First-principles data

Compound; Symmetry; Case; Method; Remark; Heat of formation [eV per atom]
orthorhombic Ni5Ru; #38; -; LDA; doubtful: it includes the strain energy of another functional's geometry; 0.10
Hf2TaWC4; C2/m; -; LDA; doubtful: it includes the strain energy of another functional's geometry; -0.70
orthorhombic Zr2PbBaO6; #25; -; SevenNet-l3i5 (machine-learned potential); -; -2.82
KRhSe2; R-3m; -; RPA@r2SCAN; doubtful: it includes the strain energy of another functional's geometry; -0.83
tetragonal AlB4N5; #119; -; LAK; -; -1.14
ZrTaNbMoS8; Cm; -; MS0; doubtful: it includes the strain energy of another functional's geometry; -1.04
Co2PtPdNi4; Pmm2; -; GGA-PBEsol; -; 0.01
rhombohedral Ga7As6Sb; #160; -; vdW-DF-C09; doubtful: it includes the strain energy of another functional's geometry; -0.27
cubic NiGe; #198; -; BEEF-vdW; -; -0.14
hexagonal GaInS3; #194; -; GGA-PBEsol; -; -0.52
double perovskite Ba2ScNbO6; Fm-3m; -; HSE06; doubtful: it includes the strain energy of another functional's geometry; -3.30
tetragonal InAgAu2; #139; -; MS1; -; -0.16
tetragonal Pd6LaAs; #123; -; HSE06; doubtful: it includes the strain energy of another functional's geometry; -0.63
orthorhombic ZnLi2GeS2Se2; #42; -; HSE06; doubtful: it includes the strain energy of another functional's geometry; -0.93
ZrWN2; P-6; -; GGA-PBEsol; -; -1.20
FeTi2Te4; C2/m; -; PET-OMat-S (machine-learned potential); -; -0.51
SrPt2SiGe; I4mm; -; MACE-MPA-0 (machine-learned potential); -; -0.81
tetragonal GaBSi4As2; #82; -; r²SCAN; -; 0.00
monoclinic CrScNa2O4; #10; -; r²SCAN; -; -2.71
orthorhombic Na3PTe4; #31; -; PBEsol+D3(BJ); doubtful: it includes the strain energy of another functional's geometry; -0.40
Au3Ni5; I-4m2; spins ferromagnetic; r²SCAN; -; 0.13
TiCoCuIr; F-43m; -; LDA; -; -0.17
HfV3O6; R-3; -; GGA-PBEsol; -; -2.69
Pb2ZnSSe2; I4mm; -; GGA-PBEsol; -; -0.44